crystal & space group & case & theory & remark & result \\
\hline
ordered Ge0.75Si0.25O2 & C2 & substitutional indium on the germanium site (site 2 of 2), 1 out of 6 & PBE & - & total spin magnetic moment of the cell 1 μ_B; largest atomic spin magnetic moment 0.327 μ_B \\
ZrPtSi & F-43m & - & LDA & doubtful: it includes the strain energy of another functional's geometry & formation energy from the elements -1.07 eV atom⁻¹ \\
TiMoSi4 & F222 & (110) face, t_film = 4.0 Å & LDA & - & density of states N(E) averaged over approximately EF ± 0.2 eV 0.630 states/eV per atom \\
In3Ga3Al2Sb8 & Cm & - & LDA & - & ΔH_mix relative to Ga3AlSb4 (Amm2) and In3AlSb4 (Amm2) 9.115 meV atom⁻¹ \\
cubic boron arsenide & F-43m & (110) face, t_film = 11.9 Å & PBE & - & surface energy σ 1.47 J m⁻² \\
indium monosulfide & - & 2D sheet & PBEsol & - & VBM depth below vacuum 6.37 eV \\
zirconium silicate & I41/amd & (110) face, t_film = 4.7 Å & PBEsol & - & VBM depth below vacuum 7.81 eV \\
2H-aluminum phosphide & - & (10-10) face, t_film = 16.8 Å & LAK & - & electron affinity 3.62 eV \\